Calculated properties

With r²SCAN, we obtain for Pd4Ag3 (space group I4/mmm, no. 139) a density of states N(E) averaged over approximately E_F ± 0.2 eV of 0.684 states/eV per atom.

Calculations on GeSn5C2 (space group R3m, no. 160) with HSE06 yield a density of states N(E) averaged over approximately E_F ± 0.2 eV of 0.223 states/eV per atom.

With PBEsol, we obtain for CaMgAu2Si (space group I-4m2) (on the lattice of CaMgAu2Al) a density of states N(E) averaged over approximately E_F ± 0.2 eV of 0.535 states/eV per atom, an intraband plasma frequency ω_p (isotropic average) of 5.279 eV, a Drude ħω_p (ab-plane component) of 5.245 eV, a Drude plasma frequency for light polarized along c of 5.345 eV, a ⟨ρλ⟩ (orientational average) of 11.84 10⁻¹⁶ Ω m² and a ρλ perpendicular to the c-axis of 11.51 10⁻¹⁶ Ω m².

Calculations on Ti4Zn (space group I4/mmm) (+2.4% biaxial strain in the (100) plane, other dimensions held) with r²SCAN yield a density of states N(E) averaged over approximately E_F ± 0.2 eV of 1.224 states/eV per atom, an energy difference ΔE with respect to the unstrained lattice of 15.46 meV atom⁻¹ and a direction-averaged in-plane stress σ_ip (positive for tension) of 5.954 GPa.

Calculations on ScSbFe2O6 (space group R3, no. 146) with r²SCAN (remark: not the ground state) yield a density of states N(E) averaged over approximately E_F ± 0.2 eV of 0.426 states/eV per atom, a spin polarization near the Fermi level of -99.99 % and a highest spin magnetic moment among all atomic sites of 3.576 μB.

With PBEsol+SOC, we obtain for AgCoZnGa (space group F-43m) a density of states N(E) averaged over approximately E_F ± 0.2 eV of 0.642 states/eV per atom, a highest spin magnetic moment among all atomic sites of 0.608 μB and a maximum absolute m_orb over all atomic sites of 0.063 μB.

With MN12-L, we obtain for W2HfSi2C5 (space group P3m1, no. 156) a density of states N(E) averaged over approximately E_F ± 0.2 eV of 0.497 states/eV per atom.

Calculations on CrFe4Pd (space group F-43m, no. 216) with r2SCAN+rVV10 yield a density of states N(E) averaged over approximately E_F ± 0.2 eV of 0.703 states/eV per atom, a spin polarization near the Fermi level of -28.96 % and a highest spin magnetic moment among all atomic sites of 3.422 μB.

Calculations on HfAu2 (space group I4/mmm, no. 139) with PBEsol yield a density of states N(E) averaged over approximately E_F ± 0.2 eV of 0.481 states/eV per atom and an avg. Fermi velocity v_F of 3.067 10⁵ m/s.

With PBEsol, we obtain for beta-tin a density of states N(E) averaged over approximately E_F ± 0.2 eV of 0.463 states/eV per atom, an avg. Fermi velocity v_F of 12.85 10⁵ m/s, an intraband plasma frequency ω_p (isotropic average) of 9.112 eV, a Drude ħω_p (ab-plane component) of 9.427 eV, a Drude plasma frequency for light polarized along c of 8.448 eV and a ⟨ρλ⟩ (orientational average) of 8.363 10⁻¹⁶ Ω m².

With SCAN, we obtain for TiAuAl (space group Immm, no. 71) a density of states N(E) averaged over approximately E_F ± 0.2 eV of 0.802 states/eV per atom.

With r²SCAN, we obtain for RuWCN (space group I4_1md, no. 109) (with the lattice vectors of TiWCN) a density of states N(E) averaged over approximately E_F ± 0.2 eV of 0.861 states/eV per atom.

Calculations on NiRh2Zn3 (space group P4/mmm, no. 123) (with the lattice vectors of NiAu2Zn3) with BEEF-vdW yield a density of states N(E) averaged over approximately E_F ± 0.2 eV of 0.620 states/eV per atom.

With HSE06, we obtain for WPt2Ni (space group I-4m2, no. 119) (with the lattice vectors of TaPt2Ni) a density of states N(E) averaged over approximately E_F ± 0.2 eV of 0.394 states/eV per atom, a spin polarization near the Fermi level of 14.69 % and a highest spin magnetic moment among all atomic sites of 0.870 μB.

With PBEsol, we obtain for NbTa3 (space group Immm, no. 71) (under 8 GPa) a density of states N(E) averaged over approximately E_F ± 0.2 eV of 1.272 states/eV per atom and an avg. Fermi velocity v_F of 4.843 10⁵ m/s.

Calculations on CaPdAg4 (space group F-43m) with optB86b-vdW yield a density of states N(E) averaged over approximately E_F ± 0.2 eV of 0.267 states/eV per atom.